DFT results

Within mBEEF, In2Sc3N5 (C2/m, #12) is found to have a heat of formation of -1.15 eV/atom.
Li2ScGaSe4 (I-4) was studied in HSE06 (remark: doubtful: it includes the strain energy of another functional's geometry), where its heat of formation equals -1.32 eV/atom.